| crystal | case | theory | remark | result |
|---|---|---|---|---|
| α-aluminum(III) oxide | pair made of Hf on the Al site and Hf on the Al site, energetically preferred configuration in each charge state | r²SCAN | the supercell may bias an open shell's anisotropy; not checked against measurements | sensitivity of the defect formation energy to biaxial tensile strain in the (001) plane, charge state +1, electron chemical potential at the VBM -555 meV/%; strain coefficient of the formation energy for uniaxial stress along [100], tension positive, charge state q = +1, EF = VBM -196 meV/% |
| β-gallium sesquioxide | pair made of Mg on the Ga site and Al on the Ga site, energetically preferred configuration in each charge state | DD-r2SCAN | the supercell may bias an open shell's anisotropy; not checked against measurements | biaxial strain coefficient of the formation energy, (001) plane, tensile strain positive, charge state q = 0 -15 meV/%; strain derivative of the defect formation energy under uniaxial tension along [100], charge state 0 -2 meV/% |